When Ti3SnO in Pm-3m (j: 0.0, double counting: fixed, bands: r2scan, kelvin: 600) is calculated with r2SCAN+DMFT at 600 K with J = 0 eV and a fixed double counting, the proportion of states on the magnetic ions at the poorer edge of the DMFT band gap, defined as 0 if the gap is absent or set by a broad band is 0.00 %.
When Sr2PbO4 in Pbam is calculated with r2SCAN+rVV10, the density is 6.82 g/cc, the ΔE vs. competing phases is -40 meV/atom and the cohesion energy is 4.94 eV/atom.